Computed values

At the r2SCAN+SOC level, SrLaAgSeTe2 (space group No. 63) shows a volume of 31.0 Å³/atom.

At the MS-B86bl level, TaNbAs2 (space group No. 7) shows a volume of 17.3 Å³/atom.

According to MACE-MPA-0 (machine-learned potential), CuSc3N2S2 (space group No. 115) has a volume of 16.9 Å³/atom.

According to r2SCAN meta-GGA, Sb2AlAs3 (space group No. 164) has a volume of 22.4 Å³/atom.